Calculated properties

With r2SCAN+rVV10, we obtain for a (0001)-oriented Pd₂MnO₆ surface (P3̄1m, trigonal) (3 O termination above MnPd₂, from the bulk band edges) an IP of 7.86 eV.

Calculations on a (001)-oriented Y₂CaS₄ surface (Pnma, orthorhombic) (S termination above Y, from the bulk band edges) with hybrid DFT (HSE06) yield an IP of 6.31 eV.